monoclinic Ho2Fe2Si2C (C2/m)
functional: r2SCAN
total magnetic moment without the 4f contribution: 0.00 μB per formula unit

tetragonal Tb6Al3Si (I4/mcm)
functional: r2SCAN
total magnetic moment without the 4f contribution: 0.52 μB per formula unit
μ₀M (excl. 4f moments): 0.023 T
spin polarization P at EF (%, excl. 4f moments): 10

triclinic SmCo(SeO3)2Cl (P-1)
functional: r2SCAN+U
total magnetic moment without the 4f contribution: 0.00 μB per formula unit

tetragonal ErCo4B4 (P42/nmc)
functional: r2SCAN
total magnetic moment without the 4f contribution: 0.00 μB per formula unit

trigonal Ba3Tm2OsO9 (P-3m1)
functional: r2SCAN
remark: 4f levels left out
total magnetic moment without the 4f contribution: 2 μB per formula unit
μ₀M (excl. 4f moments): 0.10 T
spin polarization P at EF (%, excl. 4f moments): 100

anti-Th3P4-type Pr4Bi3
functional: r2SCAN+rVV10
total magnetic moment without the 4f contribution: 2.37 μB per formula unit
μ₀M (excl. 4f moments): 0.12 T
spin polarization P at EF (%, excl. 4f moments): -17

rhombohedral K4Sm3NpS8 (R-3m)
functional: r2SCAN+rVV10
total magnetic moment without the 4f contribution: 4 μB per formula unit
μ₀M (excl. 4f moments): 0.11 T

tetragonal CaTbMo2O8 (I-4)
functional: r2SCAN+U
total magnetic moment without the 4f contribution: 0.00 μB per formula unit